First-principles data

[r2SCAN] Zn2AuInTe4 [I-42m], (102) surface: surface energy γ = 0.26 J m-2